Calculated properties

With CHGNet 0.3.0 (machine-learned potential), we obtain for In₄La₃Ge (I4/mcm) (+0.75% (110) biaxial strain) an atomic volume of 28.9 Å^3/atom. Calculations on Ni₂Co₂RuSi₁₀ (R3m) with PBEsol yield an atomic volume of 13.1 Å^3/atom.